Within MACE-MPA-0 (machine-learned potential), CuNi2Zr [#139] is found to have a K0 of 156 GPa.
Within r2SCAN meta-GGA, AlSiO3 [#162] is found to have a K0 of 170 GPa.
Within r2SCAN meta-GGA, Pd2ScY [#71] is found to have a K0 of 107 GPa.
CdHg4Se2Te3 [I-4m2] was studied in MACE-MPA-0 (machine-learned potential), where its K0 equals 37 GPa.
NiRh2Mg [#119] was studied in SevenNet-l3i5 (machine-learned potential), where its K0 equals 187 GPa.
Within EAM (force field), Cu4Ag5 [#139] is found to have a K0 of 114 GPa.
RaI4 [#2] was studied in PET-MAD-S 1.6 (machine-learned potential), where its K0 equals 13 GPa.
Al4InN2P3 [#160] was studied in SevenNet-l3i5 (machine-learned potential), where its K0 equals 88 GPa.